DFT results

| Formula | Symmetry | System | Theory | Remark | Result |
|---|---|---|---|---|---|
| MnCoSb4 | P2/m | +2% uniaxial strain along [100] | DFT (PBEsol) | - | d_max from Mn to its first coordination shell 2.612 Å; mean transverse strain ε_trans -0.820 % |
| ZnCu2O4 | I41/amd | (110) biaxial strain, ε_∥ = +2%, ε_⊥ = 0 | CHGNet 0.3.0 (machine-learned potential) | - | energy difference ΔE with respect to the unstrained lattice 2.611 meV atom⁻¹; average in-plane normal stress (+ tensile, − compressive) 1.951 GPa |
| MnFeCo3Ni3 | P4mm | +2.25% biaxial strain in the (001) plane | MEAM (force field) | - | energy difference ΔE with respect to the unstrained lattice 8.347 meV atom⁻¹; average in-plane normal stress (+ tensile, − compressive) 5.106 GPa |
| Sc4YN5 | R-3m | - | DFT (PBEsol) | without LO-TO splitting | highest-frequency Γ mode without LO–TO splitting 624 1/cm |
| SnZnTi2 | Pmmm | at 6 gigapascals | DFT (PBEsol) | - | lowest Γ-point phonon frequency excluding acoustic modes (imaginary reported as negative) 124.1 1/cm |
| TiHfSi2 | P21/m | under uniaxial strain of -1% in the [010] direction | DFT-LDA | - | d_max from Hf to its first coordination shell 2.804 Å; mean transverse strain ε_trans 0.305 % |
| In3ScN4 | P3m1 | - | r2SCAN meta-GGA | without LO-TO splitting | highest-frequency Γ mode without LO–TO splitting 626 1/cm |
| MoSeTe | - | two-dimensional (2D) nanosheet | r2SCAN+rVV10 | - | calculated smallest valence-to-conduction band gap at the same k-point 1.477 eV |
| ReMo3S5Se3 | P3m1 | (0001) biaxial strain, ε_∥ = +1.6%, ε_⊥ = 0 | LAK | - | net spin moment 0.08 μB per atom |
| AuSbS2 | C2/m | at 2 GPa | DFT (PBE) | - | unit-cell parameter a 6.955 Å; lattice parameter b 3.854 Å; c-axis length 7.348 Å; ρ_calc 7.534 g/cm³; mean nearest-neighbour distance 2.619 Å; shortest S–neighbor distance in the first coordination shell 2.566 Å |
| alpha-trisilicon tetranitride | - | (11-20)-plane biaxial strain: +1% | r2SCAN meta-GGA | - | hole conductivity effective mass (directional harmonic mean) 1.439 mₑ |
| Ga3Al3P2As4 | P3m1 | +3.38% shear strain between [1-100] and [0001] | optB88-vdW | - | hole conductivity effective mass (directional harmonic mean) 0.210 mₑ |